Computed values

We ran r2SCAN meta-GGA on GaAl2As3 [P3m1] and found that its GH is 44.75 GPa, its Hill-averaged Young's modulus is 112.0 GPa, its single-crystal elastic constant C11 is 140.7 GPa, its single-crystal elastic constant C12 is 49.46 GPa and its single-crystal elastic constant C13 is 32.86 GPa.
We ran PET-OMat-S (machine-learned potential) on MnFe2Al [P4/mmm, No. 123] and found that its GH is 61.92 GPa, its Hill-averaged Young's modulus is 154.4 GPa, its single-crystal elastic constant C11 is 143.9 GPa, its single-crystal elastic constant C12 is 119.4 GPa, its single-crystal elastic constant C13 is 70.47 GPa and its single-crystal elastic constant C33 is 125.9 GPa.
We ran PET-OMAD-S (machine-learned potential) on Sr2Pd2Ag [P4/mbm, No. 127] and found that its GH is 18.84 GPa, its Hill-averaged Young's modulus is 50.66 GPa, its energy relative to the Immm phase is 84.71 meV/atom, its Hill-averaged Poisson ratio is 0.344, its longitudinal acoustic velocity (polycrystalline average) is 3.373 km s⁻¹ and its speed of sound (shear waves, polycrystal) is 1.644 km s⁻¹.
We ran SevenNet-l3i5 (machine-learned potential) on CeCoNiP2 [P4/nmm, No. 129] and found that its GH is 54.38 GPa, its Hill-averaged Young's modulus is 147.0 GPa, its single-crystal elastic constant C11 is 236.3 GPa, its single-crystal elastic constant C12 is 110.5 GPa, its single-crystal elastic constant C13 is 134.3 GPa and its single-crystal elastic constant C33 is 257.0 GPa.
We ran EAM (force field) on Co3Pt4Cu [P4/mmm, No. 123] and found that its GH is 63.16 GPa, its Hill-averaged Young's modulus is 173.2 GPa, its single-crystal elastic constant C11 is 328.5 GPa, its single-crystal elastic constant C12 is 156.6 GPa, its single-crystal elastic constant C13 is 202.0 GPa and its single-crystal elastic constant C33 is 249.6 GPa.
When BaCa2Hg4 [Immm] is calculated with SevenNet-l3i5 (machine-learned potential), the GH is 10.90 GPa, the Hill-averaged Young's modulus is 29.01 GPa, the Hill-averaged Poisson ratio is 0.331, the longitudinal acoustic velocity (polycrystalline average) is 2.385 km s⁻¹, the speed of sound (shear waves, polycrystal) is 1.198 km s⁻¹ and the Debye temperature from elastic wave velocities is 126.2 K.
When Ca2NiZn2 [Immm, No. 71] is calculated with PET-OMat-S (machine-learned potential), the GH is 17.28 GPa, the Hill-averaged Young's modulus is 45.89 GPa, the Hill-averaged Poisson ratio is 0.328, the longitudinal acoustic velocity (polycrystalline average) is 4.036 km s⁻¹, the speed of sound (shear waves, polycrystal) is 2.041 km s⁻¹ and the Debye temperature from elastic wave velocities is 244.6 K.
We ran SevenNet-0 (machine-learned potential) on ZrGeO4 [Pmmm, No. 47] and found that its GH is 83.42 GPa, its Hill-averaged Young's modulus is 218.6 GPa, its Hill-averaged Poisson ratio is 0.310, its longitudinal acoustic velocity (polycrystalline average) is 7.499 km s⁻¹, its speed of sound (shear waves, polycrystal) is 3.935 km s⁻¹ and its Debye temperature from elastic wave velocities is 577.1 K.
When HfIrAg [Cmcm] is calculated with SevenNet-0 (machine-learned potential) (remark: doubtful: it relaxed to a cell whose proportions differ from the given one's by over 8%), the GH is 20.91 GPa, the Hill-averaged Young's modulus is 60.00 GPa, the Hill-averaged Poisson ratio is 0.435, the longitudinal acoustic velocity (polycrystalline average) is 3.479 km s⁻¹, the speed of sound (shear waves, polycrystal) is 1.182 km s⁻¹ and the Debye temperature from elastic wave velocities is 153.6 K.
We ran PET-OMAD-S (machine-learned potential) on ScAuCd [P4/mmm] and found that its GH is 29.87 GPa, its Hill-averaged Young's modulus is 81.04 GPa, its single-crystal elastic constant C11 is 109.9 GPa, its single-crystal elastic constant C12 is 95.20 GPa, its single-crystal elastic constant C13 is 75.46 GPa and its single-crystal elastic constant C33 is 136.6 GPa.
We ran GGA-PBEsol on BaCr2O5 [Pmmn] and found that its GH is 36.94 GPa, its Hill-averaged Young's modulus is 94.18 GPa, its largest single-site spin moment (m_max) is 1.468 μB, its Hill-averaged Poisson ratio is 0.275 and its longitudinal acoustic velocity (polycrystalline average) is 4.954 km s⁻¹.
When VSi4 [Im-3m, No. 229] is calculated with MACE-MPA-0 (machine-learned potential), the GH is 51.88 GPa, the Hill-averaged Young's modulus is 135.0 GPa, the single-crystal elastic constant C11 is 137.8 GPa, the single-crystal elastic constant C12 is 100.5 GPa, the single-crystal elastic constant C44 is 99.75 GPa and the Hill-averaged Poisson ratio is 0.301.
We ran EAM (force field) on Ti2Co3Ag2 [R3m, No. 160] and found that its GH is 47.61 GPa, its Hill-averaged Young's modulus is 128.1 GPa, its single-crystal elastic constant C11 is 217.3 GPa, its single-crystal elastic constant C12 is 103.6 GPa, its single-crystal elastic constant C13 is 91.25 GPa and its single-crystal elastic constant C33 is 237.3 GPa.
When Pt3AuSb8 [R-3, No. 148] is calculated with PET-MAD-S 1.6 (machine-learned potential), the GH is 44.68 GPa, the Hill-averaged Young's modulus is 114.9 GPa, the single-crystal elastic constant C11 is 146.0 GPa, the single-crystal elastic constant C12 is 58.86 GPa, the single-crystal elastic constant C13 is 62.39 GPa and the single-crystal elastic constant C33 is 147.4 GPa.
We ran SevenNet-l3i5 (machine-learned potential) on FeCo8 [I4/mmm] and found that its GH is 83.11 GPa, its Hill-averaged Young's modulus is 200.8 GPa, its single-crystal elastic constant C11 is 273.7 GPa, its single-crystal elastic constant C12 is -7.61 GPa, its single-crystal elastic constant C13 is 86.10 GPa and its single-crystal elastic constant C33 is 156.4 GPa.
We ran PET-OMat-S (machine-learned potential) on Sc2MnAgC [P4/mmm, No. 123] (remark: not the ground state) and found that its GH is 65.15 GPa, its Hill-averaged Young's modulus is 159.4 GPa, its single-crystal elastic constant C11 is 211.3 GPa, its single-crystal elastic constant C12 is 24.84 GPa, its single-crystal elastic constant C13 is 31.89 GPa and its single-crystal elastic constant C33 is 272.7 GPa.
We ran PET-OMat-S (machine-learned potential) on NaFe2Sb2 [I4/mmm, No. 139] and found that its GH is 10.64 GPa, its Hill-averaged Young's modulus is 28.74 GPa, its single-crystal elastic constant C11 is 40.68 GPa, its single-crystal elastic constant C12 is 38.28 GPa, its single-crystal elastic constant C13 is 16.13 GPa and its single-crystal elastic constant C33 is 65.26 GPa.
We ran r2SCAN meta-GGA on MgTe [R3m, No. 160] and found that its GH is 13.39 GPa, its Hill-averaged Young's modulus is 35.88 GPa, its single-crystal elastic constant C11 is 56.90 GPa, its single-crystal elastic constant C12 is 30.30 GPa and its single-crystal elastic constant C13 is 25.04 GPa.
When Sr3AsClBr2 [P4/mmm, No. 123] is calculated with r2SCAN meta-GGA, the GH is 21.45 GPa, the Hill-averaged Young's modulus is 52.94 GPa, the single-crystal elastic constant C11 is 82.25 GPa, the single-crystal elastic constant C12 is 10.04 GPa and the single-crystal elastic constant C13 is 8.83 GPa.
We ran GGA-PBEsol on SnSi5C6 [P-4m2, No. 115] and found that its GH is 159.5 GPa, its Hill-averaged Young's modulus is 379.6 GPa, its single-crystal elastic constant C11 is 456.4 GPa, its single-crystal elastic constant C12 is 27.99 GPa and its single-crystal elastic constant C13 is 130.9 GPa.
We ran GGA-PBEsol on RbCaSbCl6 [P312, No. 149] and found that its GH is 4.94 GPa, its Hill-averaged Young's modulus is 13.18 GPa, its single-crystal elastic constant C11 is 27.10 GPa, its single-crystal elastic constant C12 is 16.77 GPa and its single-crystal elastic constant C13 is 9.54 GPa.
When MgHg4S3Te2 [R3m, No. 160] is calculated with PET-OMat-S (machine-learned potential), the GH is 12.53 GPa, the Hill-averaged Young's modulus is 34.07 GPa, the single-crystal elastic constant C11 is 57.35 GPa, the single-crystal elastic constant C12 is 32.09 GPa, the single-crystal elastic constant C13 is 28.52 GPa and the single-crystal elastic constant C33 is 70.73 GPa.
We ran DFT-LDA on MnGeI4 [C2/m, No. 12] and found that its GH is 11.02 GPa, its Hill-averaged Young's modulus is 28.07 GPa, its largest single-site spin moment (m_max) is 4.681 μB and its Hill-averaged Poisson ratio is 0.273.
When TaCo3 [I4/mmm, No. 139] is calculated with MACE-MPA-0 (machine-learned potential), the GH is 96.29 GPa, the Hill-averaged Young's modulus is 252.0 GPa, the single-crystal elastic constant C11 is 294.6 GPa, the single-crystal elastic constant C12 is 186.2 GPa, the single-crystal elastic constant C13 is 173.9 GPa and the single-crystal elastic constant C33 is 320.4 GPa.
We ran GFN1-xTB (tight binding) on Ag7Pb [Fm-3m, No. 225] and found that its GH is 22.27 GPa, its Hill-averaged Young's modulus is 62.52 GPa, its single-crystal elastic constant C11 is 126.5 GPa, its single-crystal elastic constant C12 is 98.98 GPa, its single-crystal elastic constant C44 is 30.73 GPa and its Hill-averaged Poisson ratio is 0.404.
We ran MACE-MPA-0+D3(BJ) (machine-learned potential) on Li2SrSe2 [P-3m1, No. 164] and found that its GH is 27.01 GPa, its Hill-averaged Young's modulus is 66.68 GPa, its single-crystal elastic constant C11 is 75.75 GPa, its single-crystal elastic constant C12 is 21.03 GPa, its single-crystal elastic constant C13 is 25.60 GPa and its single-crystal elastic constant C33 is 81.07 GPa.
We ran EAM (force field) on TaPt [Pm-3m] (remark: doubtful: the cell is unstable against strain in DFT) and found that its GH is 46.62 GPa, its Hill-averaged Young's modulus is 129.5 GPa, its single-crystal elastic constant C11 is 223.8 GPa, its single-crystal elastic constant C12 is 180.2 GPa, its single-crystal elastic constant C44 is 77.16 GPa and its Hill-averaged Poisson ratio is 0.389.
When HfPt2S3Se3 [P3m1, No. 156] is calculated with PET-MAD-S 1.6+D3(BJ) (machine-learned potential), the GH is 31.13 GPa, the Hill-averaged Young's modulus is 76.04 GPa, the single-crystal elastic constant C11 is 149.2 GPa, the single-crystal elastic constant C12 is 38.05 GPa, the single-crystal elastic constant C13 is 18.91 GPa and the single-crystal elastic constant C33 is 41.65 GPa.
We ran SevenNet-l3i5+D3(BJ) (machine-learned potential) on Ga4Al3SbAs6 [R3m, No. 160] and found that its GH is 26.42 GPa, its Hill-averaged Young's modulus is 69.72 GPa, its single-crystal elastic constant C11 is 103.0 GPa, its single-crystal elastic constant C12 is 44.81 GPa, its single-crystal elastic constant C13 is 42.54 GPa and its single-crystal elastic constant C33 is 114.2 GPa.
We ran MACE-MPA-0 (machine-learned potential) on Ag6TaNbS8 [P-4m2, No. 115] and found that its GH is 10.34 GPa, its Hill-averaged Young's modulus is 26.60 GPa, its single-crystal elastic constant C11 is 33.87 GPa, its single-crystal elastic constant C12 is 19.43 GPa, its single-crystal elastic constant C13 is 9.17 GPa and its single-crystal elastic constant C33 is 43.75 GPa.
When SrIrPdO6 [P312, No. 149] is calculated with PET-OMat-S (machine-learned potential), the GH is 36.51 GPa, the Hill-averaged Young's modulus is 96.38 GPa, the single-crystal elastic constant C11 is 179.7 GPa, the single-crystal elastic constant C12 is 94.15 GPa, the single-crystal elastic constant C13 is 56.00 GPa and the single-crystal elastic constant C33 is 94.22 GPa.
We ran r2SCAN meta-GGA on 2H-InAgO2 [P63/mmc] and found that its GH is 31.65 GPa, its Hill-averaged Young's modulus is 87.66 GPa, its single-crystal elastic constant C11 is 181.9 GPa, its single-crystal elastic constant C12 is 75.00 GPa and its single-crystal elastic constant C13 is 87.25 GPa.